First-principles data

Task: estimate the r2SCAN meta-GGA result for BaHfF6 (space group R-3m).
Answer: Bader volume averaged over Ba sites 23.6 Å^3, Bader volume averaged over Hf sites 9.7 Å^3 and Bader volume averaged over F sites 15.0 Å^3

Task: estimate the r2SCAN meta-GGA result for BaAgAu4 (space group F-43m).
Answer: Bader volume averaged over Ba sites 22.5 Å^3, Bader volume averaged over Ag sites 21.9 Å^3 and Bader volume averaged over Au sites 21.3 Å^3

Q: What does r2SCAN meta-GGA give for ordered Ni3Sn0.5Ge0.5 (space group P4/mmm)?
A: The Bader volume averaged over Ni sites is 11.2 Å^3, the Bader volume averaged over Sn sites is 14.6 Å^3 and the Bader volume averaged over Ge sites is 12.5 Å^3.

Task: estimate the r2SCAN meta-GGA result for BiGaSeO6 (space group P-31c).
Answer: Bader volume averaged over Bi sites 17.7 Å^3, Bader volume averaged over Ga sites 6.9 Å^3, Bader volume averaged over Se sites 6.3 Å^3 and Bader volume averaged over O sites 12.9 Å^3

Task: estimate the r2SCAN meta-GGA result for KLi2PS4 (space group I-42m).
Answer: Bader volume averaged over K sites 19.6 Å^3, Bader volume averaged over Li sites 4.1 Å^3, Bader volume averaged over P sites 10.2 Å^3 and Bader volume averaged over S sites 33.4 Å^3

Q: What does r2SCAN meta-GGA give for Y4AsS2 (space group C2/m)?
A: The Bader volume averaged over Y sites is 20.6 Å^3, the Bader volume averaged over As sites is 35.2 Å^3 and the Bader volume averaged over S sites is 28.0 Å^3.

Q: What does r2SCAN meta-GGA give for RbLiBaF4 (space group Cmcm)?
A: The Bader volume averaged over Rb sites is 22.9 Å^3, the Bader volume averaged over Li sites is 3.0 Å^3, the Bader volume averaged over Ba sites is 23.7 Å^3 and the Bader volume averaged over F sites is 15.1 Å^3.

Q: What does r2SCAN meta-GGA give for SrPdAuGe2 (space group I-4m2)?
A: The Bader volume averaged over Sr sites is 18.4 Å^3, the Bader volume averaged over Pd sites is 21.0 Å^3, the Bader volume averaged over Au sites is 23.9 Å^3 and the Bader volume averaged over Ge sites is 19.8 Å^3.

Q: What does r2SCAN meta-GGA give for SrPa2N4 (space group Cmcm)?
A: The Bader volume averaged over Sr sites is 17.3 Å^3, the Bader volume averaged over Pa sites is 17.0 Å^3 and the Bader volume averaged over N sites is 15.6 Å^3.

Task: estimate the r2SCAN+U result for TlPbNpBr6 (space group P-31c).
Answer: Bader volume averaged over Tl sites 34.9 Å^3, Bader volume averaged over Pb sites 25.6 Å^3, Bader volume averaged over Np sites 22.6 Å^3 and Bader volume averaged over Br sites 43.6 Å^3

Q: What does r2SCAN+rVV10 give for C16H15F3N2S (space group P-1)?
A: The Bader volume averaged over C sites is 10.0 Å^3, the Bader volume averaged over H sites is 6.1 Å^3, the Bader volume averaged over N sites is 13.0 Å^3, the Bader volume averaged over S sites is 30.6 Å^3 and the Bader volume averaged over F sites is 15.4 Å^3.

Q: What does r2SCAN+rVV10 give for KLa2AgS4 (space group Cmcm)?
A: The Bader volume averaged over K sites is 21.6 Å^3, the Bader volume averaged over Ag sites is 20.5 Å^3, the Bader volume averaged over La sites is 21.1 Å^3 and the Bader volume averaged over S sites is 32.1 Å^3.

Q: What does r2SCAN meta-GGA give for SrMgNiGe2 (space group I-4m2)?
A: The Bader volume averaged over Sr sites is 18.5 Å^3, the Bader volume averaged over Mg sites is 6.1 Å^3, the Bader volume averaged over Ni sites is 18.6 Å^3 and the Bader volume averaged over Ge sites is 27.9 Å^3.

Task: estimate the r2SCAN meta-GGA result for La3Pt8Sn (space group R3m).
Answer: Bader volume averaged over La sites 19.5 Å^3, Bader volume averaged over Pt sites 19.9 Å^3 and Bader volume averaged over Sn sites 20.7 Å^3

Q: What does r2SCAN meta-GGA give for LaOs2Al2B (space group P4/mmm)?
A: The Bader volume averaged over La sites is 21.5 Å^3, the Bader volume averaged over Os sites is 24.4 Å^3, the Bader volume averaged over Al sites is 11.2 Å^3 and the Bader volume averaged over B sites is 8.5 Å^3.

Q: What does r2SCAN meta-GGA give for LuCm3V4O16 (space group C222)?
A: The Bader volume averaged over Lu sites is 11.8 Å^3, the average Bader volume of Cm is 16.3 Å^3, the Bader volume averaged over V sites is 7.5 Å^3 and the Bader volume averaged over O sites is 15.1 Å^3.

Q: What does r2SCAN meta-GGA give for Hf6SnBi (space group Pm-3)?
A: The Bader volume averaged over Hf sites is 19.6 Å^3, the Bader volume averaged over Sn sites is 28.5 Å^3 and the Bader volume averaged over Bi sites is 29.6 Å^3.

Q: What does r2SCAN+rVV10 give for K3Cu3Ta2Se8 (space group C2/c)?
A: The Bader volume averaged over K sites is 22.4 Å^3, the Bader volume averaged over Cu sites is 14.8 Å^3, the Bader volume averaged over Ta sites is 15.3 Å^3 and the Bader volume averaged over Se sites is 35.9 Å^3.

Task: estimate the r2SCAN meta-GGA result for V6MnGe (space group Pm-3).
Answer: Bader volume averaged over V sites 11.8 Å^3, Bader volume averaged over Mn sites 15.7 Å^3 and Bader volume averaged over Ge sites 18.3 Å^3

Q: What does r2SCAN meta-GGA give for Ti4WCo3 (space group P4/mmm)?
A: The Bader volume averaged over Ti sites is 10.0 Å^3, the Bader volume averaged over W sites is 21.2 Å^3 and the Bader volume averaged over Co sites is 17.1 Å^3.

Task: estimate the r2SCAN+rVV10 result for K2HgI3Br (space group Ama2).
Answer: Bader volume averaged over K sites 22.7 Å^3, Bader volume averaged over Hg sites 26.3 Å^3, Bader volume averaged over I sites 51.9 Å^3 and Bader volume averaged over Br sites 39.8 Å^3

Q: What does r2SCAN meta-GGA give for Rb2CeNpN4 (space group P2/m)?
A: The Bader volume averaged over Rb sites is 24.5 Å^3, the Bader volume averaged over Ce sites is 17.5 Å^3, the Bader volume averaged over Np sites is 16.0 Å^3 and the Bader volume averaged over N sites is 16.0 Å^3.

Task: estimate the r2SCAN+rVV10 result for C11H12CoN2O4 (space group P-1).
Answer: Bader volume averaged over N sites 13.3 Å^3, Bader volume averaged over H sites 6.4 Å^3, Bader volume averaged over Co sites 9.9 Å^3, Bader volume averaged over C sites 8.3 Å^3 and Bader volume averaged over O sites 15.0 Å^3

Task: estimate the r2SCAN meta-GGA result for MnCo3 (space group Immm).
Answer: Bader volume averaged over Mn sites 10.8 Å^3 and Bader volume averaged over Co sites 11.8 Å^3

Q: What does r2SCAN meta-GGA give for SrPdGe (space group P213)?
A: The Bader volume averaged over Sr sites is 20.6 Å^3, the Bader volume averaged over Pd sites is 27.3 Å^3 and the Bader volume averaged over Ge sites is 25.1 Å^3.

Q: What does r2SCAN+U give for Cs2AcNp2O7 (space group P21)?
A: The Bader volume averaged over Cs sites is 34.8 Å^3, the Bader volume averaged over Ac sites is 21.4 Å^3, the Bader volume averaged over Np sites is 16.2 Å^3 and the Bader volume averaged over O sites is 15.4 Å^3.

Task: estimate the r2SCAN+U result for Co3Sb4O6F6 (space group R3).
Answer: Bader volume averaged over Co sites 9.0 Å^3, Bader volume averaged over Sb sites 19.9 Å^3, Bader volume averaged over O sites 14.0 Å^3 and Bader volume averaged over F sites 13.8 Å^3

Task: estimate the r2SCAN meta-GGA result for CaIr (space group P63/mmc).
Answer: Bader volume averaged over Ca sites 14.6 Å^3 and Bader volume averaged over Ir sites 33.8 Å^3

Q: What does r2SCAN meta-GGA give for V2Ni (space group P42/mnm)?
A: The Bader volume averaged over V sites is 11.2 Å^3 and the Bader volume averaged over Ni sites is 14.2 Å^3.

Task: estimate the r2SCAN+rVV10 result for TaPt2Se3 (space group P21/m).
Answer: Bader volume averaged over Pt sites 19.3 Å^3, Bader volume averaged over Ta sites 12.7 Å^3 and Bader volume averaged over Se sites 25.8 Å^3

Task: estimate the r2SCAN meta-GGA result for VNi4Ir (space group C2/m).
Answer: Bader volume averaged over V sites 9.1 Å^3, Bader volume averaged over Ni sites 10.8 Å^3 and Bader volume averaged over Ir sites 16.4 Å^3

Task: estimate the r2SCAN meta-GGA result for Zr3Ga (space group I4/mmm).
Answer: Bader volume averaged over Zr sites 19.5 Å^3 and Bader volume averaged over Ga sites 24.7 Å^3